Simulation summary

## AuCu3-type Pu₃Ga (111), t_film = 7.7 Å
r2SCAN results
remark: not the ground state
theoretical band gap: 0.00 eV